Simulation summary

[PET-OMAD-S (machine-learned potential)] InAlO2 (R-3m), Si substituting for Al, 1 in 7: ΔE_sub = 0.59 eV
[SevenNet-l3i5 (machine-learned potential)] beta′-Mg9Si5, Zn substituting for Si (site 2 of 3), 1 out of 10: ΔE_sub = 0.05 eV
[r2SCAN meta-GGA] hexagonal SrIrZn2 (P63/mmc, no. 194), Al substituting for Zn, 1 out of 16: ΔE_sub = -0.76 eV
[r²SCAN+SOC] tetragonal MgLa2Al7 (P-4m2, no. 115), Cd substituting for Al (site 1 of 5), 1 out of 28: ΔE_sub = -0.14 eV
[SevenNet-0 (machine-learned potential)] LaTiGe3 (P63/mmc), Y substituting for La, 1 in 6: ΔE_sub = 0.57 eV
[GGA-PBEsol] Mg2AgAlTe4 (I-42m), Cd substituting for Al, 1 in 5: ΔE_sub = 1.11 eV
[r2SCAN meta-GGA] Ti2C (I41/amd), Gd substituting for Ti, 1 in 16 (remark: doubtful: it includes the strain energy of another functional's geometry): ΔE_sub = 1.86 eV
[GGA-PBEsol] Ba3NbFe2O9 (P-3m1), Co substituting for Fe, 1 in 4: ΔE_sub = 1.07 eV
[GGA-PBEsol] tetragonal Ta6Mo (I4/mmm, no. 139), vanadium substituting for Ta (site 2 of 3), 1 out of 30: ΔE_sub = 0.18 eV
[r2SCAN meta-GGA] trigonal Y3RhPd2Sn3 (P31m, no. 157), Cd substituting for Sn, 1 out of 9: ΔE_sub = 0.89 eV
[GGA-PBEsol] purple plague (AuAl2) (Fm-3m), Mg substituting for Al, 1 in 32 (remark: doubtful): ΔE_sub = 0.07 eV
[r2SCAN meta-GGA] monoclinic Hf5FeSb2 (C2/c, no. 15), Zn substituting for Fe, 1 out of 4: ΔE_sub = -0.23 eV
[MS-B86bl] BeCdSn2As4 (I-4), Bi substituting for Sn (site 2 of 2), 1 in 8 (remark: doubtful: it includes the strain energy of another functional's geometry): ΔE_sub = 1.19 eV
[mBEEF] triclinic Au10Zn2Bi (P-1, no. 2), Al substituting for Zn (site 1 of 2), 1 out of 4 (remark: doubtful: it includes the strain energy of another functional's geometry): ΔE_sub = -0.97 eV
[SevenNet-0 (machine-learned potential)] hexagonal ZrTiCSe (P63mc, no. 186), Si substituting for C, 1 out of 8: ΔE_sub = 0.80 eV
[PET-OMat-S (machine-learned potential)] tetragonal Co8Si (I4/mmm, no. 139), Zn substituting for Co (next to 11 Co and 1 Si), 1 out of 24: ΔE_sub = 0.21 eV